Formula; Symmetry; Functional; Remark; net magnetic moment μ [μB per atom]
GaSiSb; No. 44; r²SCAN+rVV10; -; 0.0
HfMnSb; F-43m; DFT-r2SCAN; -; 0.7
Sc3ZrN; No. 194; DFT-r2SCAN; the magnetic order is undecided; 0.0
CaSnGe6Se8; No. 71; r²SCAN+rVV10; -; 0.0
PdSi3; P63/mmc; DFT-r2SCAN; -; 0.0
Y2NiO5; No. 12; r²SCAN+U; -; 0.0
Mg3RuO5; Cc; DFT-r2SCAN; -; 0.0
CuMgV2O6; No. 33; r²SCAN+U; the magnetic order is undecided; 0.1
Mg2CrO4; No. 57; DFT-r2SCAN; -; 0.0
Nb6BiSb; F4132; DFT-r2SCAN; -; 0.0
CrNiC; C2/m; DFT-r2SCAN; -; 0.0
BaCuGaP2; No. 156; DFT-r2SCAN; -; 0.0